Simulation summary

According to ωB97X-D3(BJ), gaseous ClO (name: chlorine monoxide) has an O-Cl internuclear distance of 1.563 Å.